Calculated properties

formula & space group & case & functional & conduction band minimum below the vacuum level [eV] \\
\hline
Al3InAsSb3(11-20) surface & #160 & t_film = 8.7 Å & GGA-PBEsol & 4.19 \\